compound & symmetry & system & theory & remark & formation energy [eV] \\
\hline
SrGe$_{2}$I$_{6}$ & - & neutral vacant iodine site (Va$_{I}$) (next to 3 Ge) in a sheet, 27 atoms per supercell, pure elements as reference & GAM & doubtful: it includes the strain energy of another functional's geometry & 2.0 \\
scandium thallium bismuth sulfide ScTl$_{2}$BiS$_{4}$ & P2/m, monoclinic & neutral vacant thallium site (Va$_{Tl}$) (site 1 of 2), 32 atoms per supercell, pure elements as reference & GAM & doubtful: it includes the strain energy of another functional's geometry & 0.8 \\
Cd5S3Se2 & C2 & neutral S interstitial, 30-atom cell, from the pure elements & r2SCAN & - & 1.5 \\
NbIr2Rh & P4/mmm & neutral Rh-on-Ir antisite, 32-atom cell, from the pure elements & PET-MAD-S 1.6 (machine-learned potential) & - & 0.1 \\
hafnium zirconium tantalum selenide HfZr$_{2}$TaSe$_{8}$ & C2/m, monoclinic & neutral interstitial zirconium (Zr$_{i}$), 24 atoms per supercell, pure elements as reference & r2SCAN+D3(BJ) & - & -1.9 \\
strontium cobalt sulfide SrCo$_{6}$S$_{8}$ & R$\bar{3}$, rhombohedral & neutral vacant cobalt site (Va$_{Co}$), 30 atoms per supercell, pure elements as reference & HSE06 & doubtful: it includes the strain energy of another functional's geometry & 0.8 \\
Ti-Bi compound Ti$_{7}$Bi & I4/mmm, tetragonal & neutral vacant titanium site (Va$_{Ti}$) (next to 2 Bi and 10 Ti), 32-atom simulation cell, Bi-rich chemical potentials & PBEsol & - & 1.7 \\
cadmium mercury zinc telluride CdHg$_{3}$Zn$_{2}$Te$_{6}$ & Pm, monoclinic & neutral interstitial mercury (Hg$_{i}$), 24 atoms per supercell, pure elements as reference & PET-OMAD-S (machine-learned potential) & - & 1.4 \\